DFT results

ZrO2 (space group Pca21), Ge on Zr's site by r2SCAN with HSE06 band edges + a polaron self-interaction correction (remark: the carriers may be the host's own; a charge may not be stable; the host's gap may be too narrow; the carriers probably lie mostly on the host's atoms) -> transition level above valence band (+2/+1) 0.87 eV, transition level below conduction band (+2/+1) 4.63 eV
non-crystalline InGaZnO4 formed by cooling at 3 kelvin per picosecond, O atom (bonded to 1 In, 2 Ga and 1 Zn; 3.68 Å from the defect) at interstitial H (charge +1; as a hydroxyl; nearest metals In at 2.6 Å, Zn at 2.6 Å, In at 2.6 Å, Ga at 2.7 Å and Zn at 2.9 Å) by r²SCAN (remark: such values missed their lab check; a learned potential made the glass; includes a lasting rearrangement of the glass; the sign means little, as η is near 1) -> quadrupole coupling C_Q of ¹⁷O -2.84 MHz, field-gradient asymmetry η 0.94
TaN (space group P-6m2), free-standing 0.87 nm diameter [0001] nanowire, 16 atoms per repeat, as Ta8N8, 300 K, current along the wire, by projection on atomic spheres by r²SCAN (remark: magnetic here, unlike the bulk, perhaps spuriously; another spin state competes) -> share of the ballistic conductance (on the undercoordinated atoms) 81.0 %
monoclinic (P21/c) Hf0.5Zr0.5O2 with Gd on 12.5% of the cation sites and compensating vacancies on 3.12% of the O sites, clamped to the polar phase's (001) plane at 0% biaxial strain, in its own lowest orientation, one quasi-random Hf14Zr14Gd4O62 cell by HSE06 on r2SCAN+rVV10 geometries (remark: not checked against measurements; 4f levels left out) -> computed band gap (counting any defect levels) 5.21 eV
Si(001)-(2×1):H surface (termination intact outside the sites involved), band of the Si-H stretch of SiH2 bonded to Cl and Ge (2 modes per cell) at the reacting site after the step SiH2Cl2(g) → SiH2Cl* + Cl* (at neighbouring atoms of two dimers in one row (bare Ge and bare Ge)), in-plane cell area of 2.4 nm² by PBEsol (remark: not checked against measurements; the product may have lower forms) -> infrared intensity (per cell, field normal to the surface) 14 km/mol
NH2NH/Mo(110) by rev-vdW-DF2 -> net Bader charge on the adsorbate -0.50 e, work function change on adsorption (one adsorbate per 1.12 nm²) -0.76 eV, highest harmonic wavenumber of the adsorbate 3339 cm-1
gaseous TeOCl⁻, singlet, anion of: chlorooxotellurium by ωB97X-D3(BJ) (remark: a ground state's spin is unsure) -> zero-point energy 0.077 eV
gaseous PCl2(OEt)⁻, doublet, anion of: dichloro(ethoxy)phosphine by ωB97X-D3(BJ) -> Hirshfeld charge on the P atom 0.11 e, Hirshfeld charge on each Cl atom -0.46 e, Hirshfeld charge on the ethoxo ligand -0.20 e, Hirshfeld spin population on the P atom 0.74, Hirshfeld spin population on each Cl atom 0.08, Hirshfeld spin population on the ethoxo ligand 0.10